Calculated properties

GaCu2Y2 (#12) by r2SCAN+SOC (remark: doubtful: the average over energy may be far from the value at the Fermi level itself, and can even change the other way) → electronic density of states near the Fermi level (within about 0.4 eV) 0.706 states/eV per atom
Mg2InGa (P4/mmm) by revTPSS → electronic density of states near the Fermi level (within about 0.4 eV) 0.387 states/eV per atom
CaSr4S5 (#139) by PET-OMAD-S (machine-learned potential) → GH 33.39 GPa, polycrystalline Young's modulus (Hill) 82.74 GPa, elastic constant C11 94.89 GPa, elastic constant C12 44.46 GPa, elastic constant C13 19.19 GPa, elastic constant C33 120.3 GPa
NbRuGe (P-6m2), neutral Ru-on-Nb antisite, 36-atom cell by vdW-DF3-opt2 → electronic density of states near the Fermi level (within about 0.4 eV) 0.542 states/eV per atom
Al4GaNAs4 (#8), silicon substitutional on arsenic (site 1 of 4), 1 in 20 by HSE06 → calculated largest spacing between adjacent energy levels near the Fermi level 0.831 eV, calculated highest occupied to lowest unoccupied eigenvalue gap 0.000 eV
Sn2S3Te (C2/m), sheet, 1 layer by rev-vdW-DF2 → calculated minimum direct band gap 0.689 eV
Ge5Si (#155), neutral lithium interstitial defect, 48-atom cell, Ge-rich by PBEsol → formation energy -0.02 eV
W2Ta12TiZr (#202) by PET-MAD-S 1.6 (machine-learned potential) → bulk modulus 162 GPa
Cu4Pt3Pd (#229) by LDA (remark: doubtful: it includes the strain energy of another functional's geometry) → mixing energy relative to PdCu and PtCu in the Pm-3m structure -8.246 meV/atom
Zn5Hg2MgS8 (#156) by r2SCANh → calculated largest spacing between adjacent energy levels near the Fermi level 1.697 eV, calculated highest occupied to lowest unoccupied eigenvalue gap 1.697 eV
Zr2Hf3S4Se6, two-dimensional structure by HISS → conduction band minimum below the vacuum level 4.93 eV
BiMnCa2O6 (#12), (010) facet, 8.3 Å film by r2SCAN (remark: not the ground state) → ⟨dNN⟩ 1.995 Å, slab thickness d between the centres of the outermost atoms 7.753 Å, min. internuclear distance 1.702 Å
Cu2SrGeS4 (#154), neutral antisite sulfur on the copper sublattice, 24-atom cell by PBEsol → calculated largest spacing between adjacent energy levels near the Fermi level 1.167 eV, calculated highest occupied to lowest unoccupied eigenvalue gap 0.000 eV [expt.: undoped Cu2SrGeS4 (trigonal): band gap 2.8 eV]
AlFe4VSi2 (#166), (11-20) facet, 9.8 Å film by r2SCAN → work function φ 4.85 eV
In2Pd4Ti3 (#164), (10-10) facet, 15.4 Å film by HSE06 → electronic density of states near the Fermi level (within about 0.2 eV) 0.451 states/eV per atom, spin polarisation in the vicinity of the Fermi level 6.58 %, maximum spin magnetic moment on a single atom 1.148 Bohr magnetons
Ni14MnMo (#123) by r2SCAN → electronic density of states near the Fermi level (within about 0.4 eV) 1.020 states/eV per atom, spin polarisation in the vicinity of the Fermi level -51.25 %, maximum spin magnetic moment on a single atom 3.772 Bohr magnetons